Calculated properties

Within DD-PBE0 on HSE06 geometries, a complex of an oxygen self-interstitial and an oxygen self-interstitial in polar orthorhombic HfO<sub>2</sub> (Pca2<sub>1</sub>, no. 29) (charge -1, spin 1/2, about C1 symmetry, nucleus: O with 1 O at 1.43 Å and 3 Hf at 2.08 to 2.69 Å, part of the defect, 3.0 Å from the atom with the most spin) (remark: this charge is never the stable one; the electron may be partly the host's own) is found to have a ¹⁷O hyperfine coupling (A<sub>xx</sub> + A<sub>yy</sub> + A<sub>zz</sub>)/3 of 0.03 MHz, a ¹⁷O dipolar hyperfine coupling T (A∥ = a<sub>iso</sub> + 2T) of -0.37 MHz, an e²qQ/h for ¹⁷O of -17.4 MHz and a N↑ − N↓ in the atom's Voronoi cell of 0.000 electrons.